transition-state theory on HSE06-D3(BJ)//r²SCAN+rVV10 predicts that the reaction O-H* + WF6 → O-WF5* + HF on a-SiO2 slab with 4.1 surface OH per nm² (1.45 nm² surface unit cell, gas-phase pressure of 10 Pa) (remark: r2SCAN+rVV10 missed its lab check on sticking probabilities; one patch of a glass that a learned potential made; the slab has a lower form) has a log10 of the net rate per site in s⁻¹ at 150 °C, ignoring competing reactions of -2.2, a log10 of the net rate per site in s⁻¹ at 250 °C, ignoring competing reactions of -2.0, a log10 of the net rate per site in s⁻¹ at 350 °C, ignoring competing reactions of -1.9 and a log10 of the net rate per site in s⁻¹ at 450 °C, ignoring competing reactions of -1.8.